compound, space group, system, theory, remark, average electron effective mass [m₀]
BAl5N5P, P3m1, "+2.4% uniaxial strain along [0001], other dimensions held", DFT (PBEsol), -, 0.64
tetragonal CdSnMgO3, #99, at 4 gigapascals, r2SCAN meta-GGA, doubtful, 0.43